Simulation summary

With DFT (PBE), we obtain for InScYN3 in I4mm (remark: doubtful) a CBM effective mass of 0.31 m_e.